Simulation summary

| compound | case | theory | remark | result |
|---|---|---|---|---|
| amorphous indium gallium zinc oxide with an atomic ratio of In:Ga:Zn = 2:1:1 | In atom (with a share of the trapped electrons; neighbours O at 2.08, 2.23, 2.24 and 2.28 Å; nearest metal In at 2.78 Å; 2.01 Å from the defect) at an O vacancy holding one H (charge -1; as H on metal; the missing O was bonded to 3 In and 1 Zn; nearest metals In at 2.0 Å, In at 2.1 Å, Zn at 2.3 Å, In at 2.5 Å and Zn at 3.3 Å) | HSE06 ΔSCF on r2SCAN geometries | not checked against measurements; a learned potential made the glass; it may ionize in a larger cell; metals trap two of the electrons, and in HSE06 such forms are almost never as stable as charge +1; includes a lasting rearrangement of the glass; without the cell's charged background, about 0.2 eV higher per unit of positive charge | ΔEB(In 3d) with respect to the pristine-film In average -0.43 eV |
| wurtzite Ga0.75Sc0.25N with 33.3% Al on the cation sublattice | unstressed single-domain crystal, disorder represented by a single Ga20Al16Sc12N48 quasirandom cell | HSE06 | the same calculation in r2SCAN+rVV10 missed its lab check | piezoelectric coefficient d33 10.6 pm/V; piezoelectric coefficient d31 -4.1 pm/V; piezoelectric coefficient d15 -2.8 pm/V; effective thin-film piezoelectric constant d33,f, clamped in plane, along c 6.83 pm/V |